{"formula": "double perovskite Sr2AlTaO6", "sg": "Fm-3m", "case": "fluorine interstitial", "xc": "the study of a defect (r2SCAN, against HSE06's band edges)", "defect's formation energy in mid-gap, under the growth that favours it [eV]": 3.16, "mid-gap cost of interstitial F from its element [eV]": -0.21}